{"compound": "bare Mo(110) vs. amorphous Si₃N₄ (4.3 nm⁻² NH₂, 4.3 nm⁻² NH)", "system": "initial uptake of MoCl5 after the inhibitor butanal (100 Pa; a full layer wherever it stays), at 10 Pa precursor", "method": "transition-state theory on rev-vdW-DF2//r2SCAN+rVV10 (no better than guessing on published processes)", "remark": "this method missed its lab check on sticking probabilities; first steps on ideal surfaces, not a film's selectivity; one patch of a glass that a learned potential made; the slab has a lower form; this approach missed its lab check on selectivity; uptake on Mo(110) is rough; uptake on Si3N4 may be too high", "base-10 logarithm of the uptake rate on Mo(110) relative to Si₃N₄ at 250 °C": -6.5}